Simulation summary

formula	symmetry	method	result
BaGa2O3S	Imm2	r²SCAN	hydrostatic piezoelectric coefficient 0.9 pC/N; least principal strain coefficient in a field along the polar axis -3.2 pC/N; largest piezoelectric shear coefficient 5.1 pC/N; largest coupling of a shear thickness vibration 1.3 %
Y$_{3}$Co$_{4}$Ga$_{7}$	Immm, No. 71	r²SCAN	net moment 0.00 μB per atom
half-Heusler MgNiBi	-	r2SCAN+rVV10	density 8.24 g/cm³; energy above competing phases -25 meV/atom; cohesive energy 3.30 eV/atom; states at Fermi level 0.47 per eV per atom
Tl$_{2}$Se$_{3}$(PF$_{6}$)$_{2}$	P$\bar{1}$, No. 2	r2SCAN+rVV10	energy of formation -2.27 eV per atom
Li$_{3}$TiS$_{3}$Br	Pmm2, No. 25	r2SCAN+rVV10	energy of formation -1.57 eV per atom
L12 NbZn$_{3}$	-	r²SCAN	net moment 0.00 μB per atom
Bi$_{2}$HgTe$_{2}$Se$_{2}$	R$\bar{3}$m, No. 166	optB88-vdW	density 7.94 g/cm³
B20 PtAl	P213	anisotropic Eliashberg theory in PBEsol	superconducting temperature by anisotropic Eliashberg theory 0.0 K
Sr(N3)2	I4/mmm	r²SCAN	electronic permittivity 2.63; lowest optical vibration at Γ 94 cm⁻¹; highest vibration at Γ, with the longitudinal shift 2276 cm⁻¹
La$_{2}$SnS$_{4}$	I$\bar{4}$2d, No. 122	r²SCAN	density 5.16 g/cm³; cohesive energy 5.16 eV/atom
CsLuO$_{2}$	R3m, No. 160	r²SCAN	computed band gap 3.00 eV
LiScB2C2	P-6m2	r²SCAN	density 3.23 g/cm³; cohesive energy 6.05 eV/atom; states at Fermi level 0.179 per eV per atom